DFT results

r²SCAN predicts that CuTe₇Se₈O₃₂ (space group P1) has a density of 4.68 g/cm³, an energy above competing phases of 26 meV/atom and a cohesive energy of 3.58 eV/atom.
r²SCAN predicts that AuO (space group F4̄3m) has a density of 10.97 g/cm³, a cohesive energy of 2.49 eV/atom and a states at Fermi level of 1.088 per eV per atom.
r²SCAN predicts that Mn2Au5 (space group C2/m) has a density of 15.41 g/cm³, an energy above competing phases of 7 meV/atom, a cohesive energy of 3.62 eV/atom and a states at Fermi level of 0.25 per eV per atom.
r2SCAN+rVV10 gives AgRbSb₂ (space group Cmcm) (spin-restricted) a density of 5.90 g/cm³, a cohesive energy of 2.62 eV/atom and a states at Fermi level of 0.324 per eV per atom.